First-principles data

(101)-oriented alpha-cristobalite SiO2 with a silanol number of 4.9 OH/nm2 (all single silanols), reaction O-SiH(NMe2)2* + tBuOH → O-SiH(NMe2)(OtBu)* + HNMe2 (co-reactant's ligand exchange; following O-H* + SiH(NMe2)3 → O-SiH(NMe2)2* + HNMe2; the grafted Si is bonded to one O of the surface), slab area 1.63 nm² per cell | r2SCAN+rVV10 | length of the new Si-O bond in the product 1.65 Å | length of the new H-O bond in the product 0.97 Å
amorphous Si2N2O terminated with 1.7 NH2, 3.4 OH and 3.4 NH groups per nm², etch step (*O)2Si(OH)2 + H2O(g) → (*O)Si(OH)3 + *OH (H2O breaking the Si-O back bond, with a neighbouring group of the surface as the proton's relay; once the site has reacted with 1 H2O), four-coordinate Si site, Si-O = 1.60/1.63/1.63/1.63 Å in the initial state, 1.63 Å bond dissociates, 1.18 nm² periodic cell | r2SCAN+rVV10 (remark: its edge-sharing tetrahedra may be unusually reactive; one patch of a glass that a learned potential made; one site of one small amorphous model; the surface is metastable, as it has a lower form) | length of the new Si-O bond in the product 1.60 Å | length of the new N-H bond in the product 1.01 Å | length of the new O-H bond in the product 0.97 Å